First-principles data

B20 MnSi, under biaxial strain of -1.5% in the (001) plane / PET-OMat-S (machine-learned potential) / strain energy: 6.042 meV/atom / average in-plane stress (tensile positive): -5.691 GPa
CdZnS2 (space group P3m1), +1% uniaxial strain along [11-20] / DFT-PBEsol (remark: doubtful: it includes the strain energy of another functional's geometry) / strain energy: 1.879 meV/atom
PbTiO3 (space group P4mm), +3.6% biaxial strain in the (001) plane, other dimensions held / vdW-DF-C09 / strain energy: 35.32 meV/atom / average in-plane stress (tensile positive): 11.49 GPa
FeGaO₃ (space group R-3), -3% strain applied along the [1-100] axis / PET-OMat-S (machine-learned potential) / strain energy: 7.347 meV/atom / uniaxial stress (+ tensile, − compressive): -7.739 GPa